HSE run on CaGa2Sb2O7 (R32) (remark: or more) finished: HSE06 conduction-band effective mass in the heavy-mass direction = 50 mₑ